Calculated properties

| compound | space group | case | functional | remark | E_f [eV atom⁻¹] | lab value |
|---|---|---|---|---|---|---|
| orthorhombic Nb-Co-Cu compound NbCoCu | No. 74 | - | r2SCAN meta-GGA | doubtful: it includes the strain energy of another functional's geometry | 0.05 | - |
| In2Bi | P-6m2 | - | PET-MAD-S 1.6 (machine-learned potential) | - | 0.05 | - |
| beta-Ge3N4 | - | - | DFT (PBEsol) | doubtful: it includes the strain energy of another functional's geometry | -0.20 | Ge3N4 (phase not stated): formation enthalpy = -15.1 kcal/mol (298 K) |
| monoclinic ordered Ga0.5In1.5O3 | No. 8 | - | MACE-MPA-0 (machine-learned potential) | - | -1.75 | - |
| orthorhombic CKNS | - | - | r2SCAN meta-GGA | - | -0.56 | formation enthalpy = -200.16 kJ/mol, or -0.51863 eV/atom (298 K) |
| orthorhombic ordered GaP0.8Sb0.2 | No. 44 | - | MS2 | doubtful: it includes the strain energy of another functional's geometry | -0.32 | - |
| rhombohedral Ag-In compound Ag3In2 | No. 166 | - | DFT (PBE) | - | 0.03 | - |
| Co2GeSi | P21 | - | DFT (PBE) | doubtful: it includes the strain energy of another functional's geometry | -0.36 | - |
| monoclinic CdHgS2Se2Zn2 | No. 6 | - | MACE-MPA-0+D3(BJ) (machine-learned potential) | - | -0.56 | - |
| α-LiAlO2 | R-3m | - | DFT (PBEsol) | doubtful: it includes the strain energy of another functional's geometry | -2.83 | LiAlO2 (phase not stated): formation enthalpy = -284.5 kcal/mol |
| InAlGaN3 | Cm | - | PET-OMAD-S (machine-learned potential) | - | -0.67 | - |
| CaH2O2 | P-3m1 | sheet, 1 layer | PBE+D3(BJ) | - | -1.89 | - |
| hexagonal MoSeTe | No. 186 | two-dimensional structure, 1 layer | rev-vdW-DF2 | - | -0.34 | - |
| LaCuSbO | P4/nmm | - | revPBE | - | -1.59 | - |
| monoclinic scandium tantalum oxide ScTaO4 | No. 4 | - | DFT-LDA | doubtful: it includes the strain energy of another functional's geometry | -3.57 | - |
| orthorhombic K-Au compound K2Au3 | No. 71 | - | optB86b-vdW | doubtful: it includes the strain energy of another functional's geometry | -0.32 | - |